At the LC-ωPBE-D3(BJ)/SMD//B3LYP-D4 level, Ga-N bond breaking by HCl(aq) in GaN modeled as a Ga(OH)2(H2O)-NH2 cluster (extra explicit H2O: 3, etchant: 1 mol/L, preassociated, pathway: metal binds incoming ligand first) (remark: this method missed its lab check; includes the metal's uptake of water; the metal may hold too few waters) shows a Gibbs energy of the reactant complex relative to the separated reactants (25 °C) of -16.9 kJ/mol, a Gibbs energy of the first transition state relative to the separated reactants (Ga-Cl forms, 25 °C) of -8.4 kJ/mol, a Gibbs energy of the intermediate relative to the separated reactants (with the bond whole and a new group other than water on the metal, 25 °C) of -30.5 kJ/mol, a Gibbs energy of the second transition state relative to the separated reactants (Ga-N breaks, 25 °C) of 13.1 kJ/mol and a Gibbs energy of the product complex relative to the separated reactants (25 °C) of -35.0 kJ/mol.
According to HSE06 ΔSCF on r²SCAN+rVV10 geometries, a Cl atom (bonded to Mo) of intact adsorbed MoO2Cl2 on amorphous InGaZnO4 surface at a coverage of 6.9 OH per nm² (surface coverage 0.86 nm⁻²) (remark: not checked against measurements; one small patch, and a learned potential made the glass; the surface is metastable, as it has a lower form; partly dissociated, with a bond stretched by over 18%; at best metastable, as a reacted form is lower; a bond of the surface opens) has a core-level Cl 2p3/2 binding-energy shift (relative to Cl bonded to Mo in gaseous MoO2Cl2) of -2.97 eV.
At the CCSD(T)//ωB97X-D3(BJ) level, the gas-phase electron-impact dissociative ionization e + RhO2 → RhO⁺ + O + 2e (remark: not checked against measurements; a large triples correction) shows a thermochemical threshold energy at 0 K of 13.33 eV.
At the r²SCAN on r²SCAN+rVV10 geometries level, the reaction Si-N + H2O → Si-OH + H-N of one molecule with one Si-N bond in Si52N56H16 model of Si-rich a-SiN:H with 13% hydrogen content (search over bonds of this kind, lowest result) (remark: the same calculation in r2SCAN+rVV10 missed its lab check on reaction energies; the glass is a bond-switching model; includes a lasting rearrangement of the glass) shows a reaction energy (from the free gas and the empty glass, negative if favourable) of -1.06 eV.
At the r2SCAN level, O at an interstitial site (O_i) in cubic nickel disilicide (NiSi2) (space group Fm-3m, cubic) (remark: not checked against measurements; the real crystal may never be dilute in its defects) shows a formation energy relative to that of O's most stable site (extreme Ni-rich limit, where a native defect costs no energy) of 0.02 eV, a formation energy relative to that of O's most stable site (extreme Si-rich limit, where a native defect costs no energy) of 1.09 eV and a formation energy relative to that of O's most stable site (chemical potentials midway between their two extremes) of 0.34 eV.
At the PBEsol on HSE06 geometries level, substitutional P on the Si site neighboring substitutional P on the Si site (PSi–PSi) in alpha-quartz silica (charge +1, spin 1/2, about C1 symmetry, nucleus: O with 1 P at 1.57 Å and 1 Si at 1.65 Å, 1.57 Å from the atom with the most spin) (remark: this charge is never the stable one) shows an isotropic ¹⁷O hyperfine coupling a of -32.8 MHz, an axial ¹⁷O hyperfine coupling b (A∥ = a + 2b) of -7.31 MHz, a quadrupole coupling eQVzz/h of ¹⁷O of -7.25 MHz and a net spin on the atom (in its Voronoi cell) of 0.044 electrons.
At the harmonic transition-state theory on optB88-vdW//rev-vdW-DF2 level, the reaction tmm* → CH2C(CH)CH2* + H* on Ru(0001) (tmm: trimethylenemethane) (remark: the same calculation in rev-vdW-DF2 missed its lab check on barriers) shows a log10 of the forward rate constant in s⁻¹ (200 °C) of 5.0, a log10 of the forward rate constant in s⁻¹ (300 °C) of 6.4, a log10 of the forward rate constant in s⁻¹ (400 °C) of 7.4 and a log10 of the backward rate constant in s⁻¹ (300 °C, per site at unit coverages) of 8.0.
According to TASK on r²SCAN geometries, Ge (Fd-3m) with Bi on 0.781% of the Ge sites (3.4×10²⁰ cm⁻³) (periodic array of neutral dopants, at the undoped r2SCAN lattice, no spin-orbit coupling, conduction band edge taken at L) (remark: not checked against measurements) has a Fermi level above the conduction band edge (undoped host with as many electrons in rigid bands) of 0.275 eV and a density of states at the Fermi level (undoped host with as many electrons in rigid bands) of 2e+21 per eV per cm³.
At the rev-vdW-DF2 level, an ordered monolayer of the carboxylic acid C5H10O2 (R-COOH → RCOO* + H*, R = butyl, H* on a surface anion) on uncoated Cu2O(111) substrate (surface density 3.23 molecules per nm², 1 in each cell) (remark: not checked against measurements; a non-stoichiometric surface may be more stable; includes a rearrangement of the surface) shows a reaction energy per molecule (from the uncoated surface and the gas, negative if favourable) of -1.82 eV and a reaction energy per area (from the uncoated surface and the gas, negative if favourable) of -5.9 eV/nm².
At the PBEsol + Landauer transport level, S on the Si site at the (011) twin boundary in MnP-type NiSi (with 1.51 solute atoms per square nanometre) (remark: the same calculation in r2SCAN missed its lab check on pure metals' clean boundaries; may not be converged) shows a specific resistance added to the clean boundary's of -0.040 fΩ m², a specific resistance of 1.74 fΩ m², a mean electron reflection probability of 49.8 % and a Landauer conductance per area of 0.2861 ×10¹⁵ S/m².
At the r²SCAN ΔSCF on r²SCAN+rVV10 geometries level, a Cl atom (bonded to 3 Cu of the surface) of reacted SiMeCl3 (split into CH3Cl2Si (on Cu) and Cl (on Cu)) on bare Cu(111) slab (surface coverage 1.14 nm⁻²) (remark: not checked against measurements; other products may be lower) shows a core-level Cl 2p3/2 binding-energy shift (relative to Cl bonded to Si in gaseous SiMeCl3, after adding the adsorbate-free surface's work function) of -3.14 eV, an initial-state part of the Cl 2p3/2 shift (relative to Cl bonded to Si in gaseous SiMeCl3, after adding the adsorbate-free surface's work function) of 0.12 eV and a final-state (screening) part of the Cl 2p3/2 shift (relative to Cl bonded to Si in gaseous SiMeCl3, after adding the adsorbate-free surface's work function) of -3.26 eV.
At the r²SCAN + defect scattering theory level, substitutional Ag on the Cu site (AgCu) in tetragonal copper dialuminide (CuAl2) (space group I4/mcm, tetragonal) (remark: not checked against measurements) shows a residual resistivity in the dilute limit (averaged over directions) of 0.623 μΩ cm per at.%, a residual resistivity in the dilute limit (along a) of 0.625 μΩ cm per at.% and a residual resistivity in the dilute limit (along c) of 0.619 μΩ cm per at.%.
At the rev-vdW-DF2 level, an ordered monolayer of the amine C10H6F17N (R-NH2 → RNH2*, R = 1H,1H,2H,2H-perfluorodecyl) on (001) face of bare monoclinic HfO2 (remark: this kind of calculation missed its lab check; at one density or more, includes a rearrangement of the surface) shows a packing density with the lowest energy per molecule (out of 1.9, 2.53 and 3.79) of 2.53 molecules/nm².
According to r²SCAN ΔSCF on r²SCAN+rVV10 geometries, a C atom (bonded to H and 2 C) of intact adsorbed hexafluoroacetylacetone (enol) on Mo(110), with half a layer of O in threefold hollows (2×1) (coverage 0.89 per nm²) (remark: not checked against measurements; at best metastable, as a reacted form is lower) has a core-level C 1s binding-energy shift (relative to C bonded to H and 2 C in gaseous Hhfac, after adding the adsorbate-free surface's work function) of -2.46 eV, an initial-state part of the C 1s shift (relative to C bonded to H and 2 C in gaseous Hhfac, after adding the adsorbate-free surface's work function) of 0.11 eV and a final-state (screening) part of the C 1s shift (relative to C bonded to H and 2 C in gaseous Hhfac, after adding the adsorbate-free surface's work function) of -2.57 eV.
At the HSE06 ΔSCF on r²SCAN+rVV10 geometries level, a B atom (bonded to 4 H, and to Si of the surface) of intact adsorbed BH3 on H–Si(100)(2×1) with one Si–H bond per dimer atom (surface coverage 0.85 nm⁻²) (remark: its lab check passed, but had no case like this) shows a core-level B 1s binding energy (from the vacuum level of the adsorbate-free surface, calibrated to one measured line) of 192.80 eV.
According to HSE06, substitutional Pd on the Si site (PdSi) in zinc-blende GeSi has a zero phonon line (hole capture at charge -1) of 0.76 eV.